Calculated properties

Calculations on Hf₂TiTaN₄ in P2/m, monoclinic with MACE-MPA-0 (machine-learned potential) yield a Voigt–Reuss–Hill shear modulus of 114.3 GPa, a Young's modulus E in the Hill approximation of 302.0 GPa, a Poisson's ratio from the Hill-averaged bulk and shear moduli of 0.321, a polycrystalline longitudinal sound velocity of 5.969 km/s, a polycrystalline shear wave velocity of 3.064 km/s and a Debye temperature (elastic) of 460.2 K.